Computed values

## orthorhombic NiGe (Pnma), dilute Ta solute
DFT (r2SCAN) results
remark: it replaces Ni
E_sol at the solubility limit: 1.87 eV
change in volume on solute incorporation: 11.1 Å³ per solute atom